Calculated properties

Zr4Ta4Ag3Au (I4mm) by rVV10 (remark: doubtful: it includes the strain energy of another functional's geometry) => formation energy referenced to the P4/nmm phases of ZrTaAg and ZrTaAu -3.532 meV/atom